DFT results

Q: What does hybrid DFT (HSE06) give for GeO₁₂Si₃Zn₄ in #2?
A: The calculated band gap is 5.20 eV.